compound & space group & case & theory & computed band-gap energy [eV] \\
\hline
Ga₂Al₂N₃P & No. 35 & +1.5% biaxial strain in the (001) plane, other dimensions held & r2SCAN & 0.49 \\
In₄AlP₄Bi & No. 44 & - & mBEEF & 0.00 \\
TiVMoTe₆ & No. 8 & - & vdW-DF-C09 & 0.00 \\
GePb2Si2C4Sn & P1 & -1% uniaxial strain along [001] & HSE06 & 1.28 \\